Compound & Space group & Theory & Number of 4p electrons per gallium atom in filled states & Barycentre of the filled part of the Ga 4p band referenced to the Fermi energy [eV] \\
\hline
CaRuPd$_{2}$Ga$_{4}$ & R-3m & r2SCAN & 2.2 & -3.47 \\